Computed values

* reaction TiCp(NH)Cl2* → TiCpNCl2* + H* on N/Ti-terminated TiN(100): optB88-vdW//rev-vdW-DF2 (remark: the same calculation in rev-vdW-DF2 missed its lab check) activation energy from the adsorbed reactant 1.10 eV
* the reaction CF3C(O)CC(CF)O* → CC(O)CC(CF3)O* + F* on Al-terminated θ-CuAl2(001): RPBE//rev-vdW-DF2 (remark: the surface itself rearranges) activation energy from the adsorbed reactant 0.30 eV
* CH$_{2}$CCHC(a) → CHCCHC(a) + H(a) on the Ru(10$\bar{1}$1) facet: optB88-vdW//rev-vdW-DF2 (remark: the same calculation in rev-vdW-DF2 missed its lab check) activation energy from the adsorbed reactant 0.43 eV
* C$_{2}$H$_{5}$(a) → C$_{2}$H$_{4}$(a) + H(a) on the Cu(111) facet: r2SCAN+rVV10//rev-vdW-DF2 (remark: the same calculation in rev-vdW-DF2 missed its lab check) activation energy from the adsorbed reactant 0.69 eV
* the reaction cyclo[C(CH3)(O)CHCHCHCH]* → CH3C(O)CHCHCHCH* on Rh(111): rev-vdW-DF2 (remark: this method missed its lab check) activation energy from the adsorbed reactant 0.70 eV
* the reaction CHC* → CH* + C* on Ir(111): optB88-vdW//rev-vdW-DF2 (remark: the same calculation in rev-vdW-DF2 missed its lab check) activation energy from the adsorbed reactant 0.74 eV
* splitting of chemisorbed CH$_{3}$NH into adsorbed CH$_{3}$N and a hydrogen adatom on Si-terminated Mo$_{3}$Si(110): RPBE//rev-vdW-DF2 activation energy from the adsorbed reactant 1.46 eV
* reaction (Cp)* → cyclo[CCHCHCHCH]* + H* on Ni/Si-terminated NiSi(111) precovered with 13.0 Si per nm², supercell area of 1.16 nm²: RPBE//rev-vdW-DF2 activation energy from the adsorbed reactant 1.12 eV, reverse activation barrier from the separately adsorbed products 1.31 eV, transition-state energy relative to that on the clean surface, both referenced to the gas phase 0.20 eV